| Formula | System | Method | Remark | O 1s core-level shift relative to the perfect crystal [eV] |
|---|---|---|---|---|
| alpha-quartz SiO2 | Na at an interstitial site paired with a substitutional Mg impurity at the Si site (Na_i–Mg_Si), charge -1, atom: O with 1 Si at 1.56 Å, 1 Mg at 1.93 Å and 1 Na at 2.14 Å, 1.9 Å from the defect | HSE06 ΔSCF on r2SCAN geometries | such values missed their lab check | -3.12 |
| rutile GeO2 | Ge monovacancy paired with a substitutional Sb impurity at the Ge site (VGe–SbGe), charge -3, atom: O with 1 Ge at 1.77 Å and 1 Sb at 1.86 Å, 1.9 Å from the defect | HSE06 ΔSCF on r2SCAN geometries | such values missed their lab check | -2.13 |